First-principles data

When a neutral W self-interstitial (W_i) in Mo1 Se2 Te6 W3 in P3m1 (36-atom supercell, referenced to the pure elements) is calculated with LDA (remark: doubtful: it includes the strain energy of another functional's geometry), the energy of formation is 3.1 eV.